Calculated properties

* hexagonal ordered Ba₀.₇₅Ca₀.₂₅ (P6̄m2), (112̄0) surface plane, film 6.3 angstroms in thickness: r2SCAN (remark: doubtful: a label or description may not fit the structure that was computed) density of electronic states g(E) within roughly 0.2 eV on either side of the Fermi level 1.649 states/eV per atom
* Y5Ru4Ga (P4/mmm): GAM (remark: doubtful) density of electronic states g(E) within roughly 0.2 eV on either side of the Fermi level 0.763 states/eV per atom
* rhombohedral Nb₂Mo₃ (R3̄m), (101̄1) surface plane, film 11.2 angstroms in thickness: LDA density of electronic states g(E) within roughly 0.2 eV on either side of the Fermi level 0.851 states/eV per atom
* rhombohedral Cu₄GaTe₅ (R3m), (112̄0) surface plane, film 4.2 angstroms in thickness: MVS (remark: doubtful) density of electronic states g(E) within roughly 0.2 eV on either side of the Fermi level 0.528 states/eV per atom
* hexagonal UAu₂ (P6/mmm), (101̄0) surface plane, film 8.3 angstroms in thickness: GAM (remark: not the ground state) density of electronic states g(E) within roughly 0.2 eV on either side of the Fermi level 1.631 states/eV per atom, spin polarization around the Fermi energy 75.46 %, largest atomic spin magnetic moment 3.265 μB
* tetragonal YCoRuGe₂ (I4̄m2), (100) surface plane, film 4.0 angstroms in thickness: PBEsol density of electronic states g(E) within roughly 0.2 eV on either side of the Fermi level 0.894 states/eV per atom, spin polarization around the Fermi energy -33.06 %
* Sc₄Ga₂O, (100)-oriented film, slab thickness of about 8 Å, indexed in the ordered cell, Sc atoms nearest the surface replaced with Lu: PBEsol density of electronic states g(E) within roughly 0.2 eV on either side of the Fermi level 0.690 states/eV per atom
* ZrTiSi (I4/mmm): PBEsol density of electronic states g(E) within roughly 0.2 eV on either side of the Fermi level 0.874 states/eV per atom, Voigt–Reuss–Hill shear modulus 69.80 GPa, Hill-averaged Young's modulus 179.8 GPa, C11 187.8 GPa, C12 141.8 GPa, C13 78.28 GPa
* tetragonal Zr₅Zn₄Ga (P4/mmm), (110) surface plane, film 6.5 angstroms in thickness: PBEsol density of electronic states g(E) within roughly 0.2 eV on either side of the Fermi level 1.035 states/eV per atom
* tetragonal Sc₃SnO (P4/mbm), (101) surface plane, film 12.7 angstroms in thickness: r2SCAN density of electronic states g(E) within roughly 0.2 eV on either side of the Fermi level 0.857 states/eV per atom
* MoAl (P4/nmm), (100) surface, 6.4 Å film: HSE06 density of electronic states g(E) within roughly 0.2 eV on either side of the Fermi level 0.599 states/eV per atom
* Sc2Ag3Ga2 (Cmmm), (100) surface, 10.3 Å film: r²SCAN+D3(BJ)-ATM density of electronic states g(E) within roughly 0.2 eV on either side of the Fermi level 0.566 states/eV per atom
* Ca₂YGa₆, (101̄0)-oriented film, t_film ≈ 13 Å, surface ∥ parent {11-20}_hex, Sc replacing the outermost Ca: HSE06 density of electronic states g(E) within roughly 0.2 eV on either side of the Fermi level 0.412 states/eV per atom
* monoclinic Nb₂Co₇ (C2/m), (001) surface plane, film 17.5 angstroms in thickness: PBEsol density of electronic states g(E) within roughly 0.2 eV on either side of the Fermi level 1.407 states/eV per atom, spin polarization around the Fermi energy -43.99 %, largest atomic spin magnetic moment 1.477 μB
* monoclinic Sr₂In₃Bi₂ (C2/m), (100) surface plane, film 5.6 angstroms in thickness: r2SCAN density of electronic states g(E) within roughly 0.2 eV on either side of the Fermi level 0.302 states/eV per atom
* tetragonal YbAu₂ (I4/mmm): r2SCAN (remark: doubtful) density of electronic states g(E) within roughly 0.2 eV on either side of the Fermi level 4.045 states/eV per atom, mean Fermi speed 0.663 10⁵ m/s
* tetragonal LaAuZn₂In (I4̄m2), (100) surface plane, film 6.5 angstroms in thickness: r²SCAN+D4+SOC (remark: doubtful) density of electronic states g(E) within roughly 0.2 eV on either side of the Fermi level 0.708 states/eV per atom
* Ta5W4Ru (P4/mmm): r2SCAN density of electronic states g(E) within roughly 0.2 eV on either side of the Fermi level 0.494 states/eV per atom
* orthorhombic FeNi₂ (Cmcm), (001) surface plane, film 7.0 angstroms in thickness: PBEsol density of electronic states g(E) within roughly 0.2 eV on either side of the Fermi level 0.935 states/eV per atom, spin polarization around the Fermi energy -64.15 %, largest atomic spin magnetic moment 2.994 μB
* La3Ru2Cu4 (C2/m), (010) surface, 8.4 Å film: vdW-DF3-opt2 density of electronic states g(E) within roughly 0.2 eV on either side of the Fermi level 0.430 states/eV per atom
* hexagonal RuCo₃ (P6̄m2): PBEsol+SOC density of electronic states g(E) within roughly 0.2 eV on either side of the Fermi level 1.036 states/eV per atom, largest atomic spin magnetic moment 1.612 μB, highest atom-resolved orbital moment m_L in absolute value 0.066 μB
* cubic VCr (Fd3̄m), (111) surface plane, film 16.6 angstroms in thickness: r²SCAN+rVV10 density of electronic states g(E) within roughly 0.2 eV on either side of the Fermi level 0.871 states/eV per atom
* rhombohedral Ti₂Nb₂C₃N (R3̄m), (112̄0) surface plane, film 6.2 angstroms in thickness: r2SCAN density of electronic states g(E) within roughly 0.2 eV on either side of the Fermi level 0.456 states/eV per atom
* BaZnIn (C2/m): PBEsol density of electronic states g(E) within roughly 0.2 eV on either side of the Fermi level 0.773 states/eV per atom, Voigt–Reuss–Hill shear modulus 16.65 GPa, Hill-averaged Young's modulus 42.45 GPa, polycrystalline Poisson's ratio ν (Hill average) 0.275, polycrystalline P-wave velocity 2.904 km s⁻¹, transverse sound velocity v_t of the polycrystalline aggregate 1.618 km s⁻¹